- Zn7S5SeTe (R3m): PET-MAD-S 1.6 (machine-learned potential) lowest q = 0 optical phonon frequency ν_opt (minus sign if imaginary) 30.53 cm^-1
- Co3Cu2Pd2Ni (P-4m2): MACE-MPA-0 (machine-learned potential) lowest q = 0 optical phonon frequency ν_opt (minus sign if imaginary) 93.99 cm^-1